NaGaSbH in P3m1 | r2SCAN | energy of formation: -0.32 eV/atom
HgLi2SiS2Se2 in Fmm2 | PBEsol | energy of formation: -0.80 eV/atom
HfZnN2 in R-3m | revTPSS | energy of formation: -0.94 eV/atom
Zr3Si3N8 in R-3m | optB88-vdW | energy of formation: -1.18 eV/atom
Zr3Ta2AlC2 in P3m1 | OFR2 (remark: doubtful: it includes the strain energy of another functional's geometry) | energy of formation: -0.53 eV/atom
AuAg5Hf6 in Cmm2 | vdW-DF-cx (remark: doubtful: it includes the strain energy of another functional's geometry) | energy of formation: -0.22 eV/atom
Ca2SrBr6 in P-62m | LAK (remark: doubtful: it includes the strain energy of another functional's geometry) | energy of formation: -2.39 eV/atom
Ag2SrO2 in P-3m1 | r2SCAN (remark: doubtful) | energy of formation: -1.17 eV/atom
GaInZnS3Te in P1 | AM05 (remark: doubtful: it includes the strain energy of another functional's geometry) | energy of formation: -0.55 eV/atom
SnZrS4 in P2/m | SOGGA (remark: doubtful: it includes the strain energy of another functional's geometry) | energy of formation: -0.93 eV/atom
TiTaN in P31m | HSE06 (remark: doubtful: it includes the strain energy of another functional's geometry) | energy of formation: -1.26 eV/atom
Ga2InSbN4 in R3m | LDA | energy of formation: -0.13 eV/atom
ordered W0.75Mo1.25Ta in Imm2 | rev-vdW-DF2 (remark: doubtful: it includes the strain energy of another functional's geometry) | energy of formation: -0.12 eV/atom
WGeSi in I4mm | LDA | energy of formation: -0.21 eV/atom
ScTiW4 in F-43m | AM05 (remark: doubtful: it includes the strain energy of another functional's geometry) | energy of formation: 0.08 eV/atom
TiScN in P-6m2 | r2SCAN | energy of formation: -1.29 eV/atom
Ti4C3N in Cmmm | TM | energy of formation: -1.21 eV/atom
ThNa2Br5Cl in Cm | PET-OMat-S+D3(BJ) (machine-learned potential) | energy of formation: -2.00 eV/atom
SrPtTe in I41md | PBEsol | energy of formation: -1.05 eV/atom
ordered Y2In0.5Al0.5 in P-6m2 | r2SCAN+SOC | energy of formation: -0.43 eV/atom
KRb2CsS2 in P-4m2 | BLYP | energy of formation: -1.12 eV/atom
Al2In in C2/m | SevenNet-l3i5 (machine-learned potential) | energy of formation: 0.08 eV/atom
Al2Ga2B3P7 in I-4m2 | r2SCAN | energy of formation: -0.33 eV/atom
ZnIrMo in P4mm | r2SCAN+SOC | energy of formation: -0.21 eV/atom
ordered W0.375Mo0.625 in P4mm | HSE06 (remark: doubtful: it includes the strain energy of another functional's geometry) | energy of formation: 0.00 eV/atom
Ga3CuP2Te2 in P-4m2 | SCAN+rVV10 (remark: doubtful: it includes the strain energy of another functional's geometry) | energy of formation: -0.31 eV/atom
SnAlV4C2 in P-6m2 | r2SCAN | energy of formation: -0.49 eV/atom
MgSc2Ir in Fm-3m | HSE06 (remark: doubtful: it includes the strain energy of another functional's geometry) | energy of formation: -0.66 eV/atom
Sr5MgS6 in C2/m | WC (remark: doubtful: it includes the strain energy of another functional's geometry) | energy of formation: -2.04 eV/atom
lithium hexafluoroniobate (LiNbF6) in C2/m | PBEsol | energy of formation: -3.16 eV/atom
Hf3TiAl2C2 in P3m1 | r2SCAN | energy of formation: -0.78 eV/atom
Ga3InP3Sb in Pm | LDA (remark: doubtful: it includes the strain energy of another functional's geometry) | energy of formation: -0.21 eV/atom